Simulation summary

| compound | space group | theory | remark | direct absorption onset at α = 1 μm⁻¹ [eV] | theoretical offset of the absorption onset above the band gap [eV] | direct absorption onset at α = 10 μm⁻¹ [eV] | absorption coefficient at 589 nm from direct transitions [per μm] | ideal solar conversion efficiency of a 0.5 micron thick PV cell without phonon-assisted absorption [%] |
|---|---|---|---|---|---|---|---|---|
| Bi2InO4Cl | P4/mmm | r2SCAN shifted to the HSE06 gap | - | 3.11 | 0.55 | 4.68 | 0.00 | 2.4 |
| SiSeS | C2/m | r2SCAN+rVV10 shifted to the HSE06 gap | - | 3.82 | 0.67 | 4.55 | 0.00 | 0.3 |
| Ru(NH$_{3}$)$_{2}$(NO)Cl$_{3}$ | P2$_{1}$/c | r2SCAN+rVV10 shifted to the HSE06 gap | - | 3.66 | 0.21 | 4.37 | 0.00 | 0.7 |
| KNO$_{2}$ | Cm | r2SCAN shifted to the HSE06 gap | - | 4.70 | 0.16 | 6.72 | 0.00 | 0.0 |
| LaZn2PN4 | I-42m | r2SCAN shifted to the HSE06 gap | - | 3.87 | 0.66 | 4.48 | 0.00 | 0.2 |
| Ca$_{2}$Mg(BO$_{3}$)$_{2}$ | R$\bar{3}$m | r2SCAN shifted to the HSE06 gap | - | 6.76 | 1.01 | 7.18 | 0.00 | 0.0 |
| BaMnO(BO$_{3}$) | Pnma | r2SCAN+U shifted to the HSE06 gap | - | 3.77 | 0.33 | 4.18 | 0.00 | 0.5 |
| Ac$_{2}$ClF$_{5}$ | Immm | r2SCAN shifted to the HSE06 gap | - | 7.71 | 0.28 | 8.19 | 0.00 | 0.0 |
| RbPrIn$_{2}$Br$_{6}$ | R3 | r2SCAN+rVV10 shifted to the HSE06 gap | 4f levels left out | 4.03 | 0.20 | 4.03 | 0.00 | 0.0 |
| Nd(SO$_{4}$)Cl | P2$_{1}$/c | r2SCAN shifted to the HSE06 gap | 4f levels left out | 6.72 | 0.46 | 7.04 | 0.00 | 0.0 |
| C6H4Br2S | P21/c | r2SCAN+rVV10 shifted to the HSE06 gap | - | 3.48 | 0.06 | 3.67 | 0.00 | 1.3 |
| PbN2Cl2 | C2/m | r2SCAN shifted to the HSE06 gap with spin–orbit coupling | - | 4.15 | 0.66 | 4.36 | 0.00 | 0.0 |
| RaPm2PdO5 | P4/mbm | r2SCAN shifted to the HSE06 gap | 4f levels left out | 4.08 | 0.11 | 4.18 | 0.00 | 0.0 |
| C$_{32}$H$_{28}$Br$_{2}$CuN$_{4}$ | P$\bar{1}$ | r2SCAN+rVV10 shifted to the HSE06 gap | - | 3.40 | 0.62 | 3.81 | 0.00 | 2.7 |
| Li2NpBr6 | P-31c | r2SCAN+rVV10 shifted to the HSE06 gap | - | 3.25 | 0.10 | 3.98 | 0.00 | 1.4 |
| C$_{20}$H$_{31}$N$_{8}$O$_{11}$V$_{3}$Zn$_{2}$ | P1 | r2SCAN+rVV10 shifted to the HSE06 gap | - | 4.15 | 0.70 | 4.72 | 0.00 | 0.2 |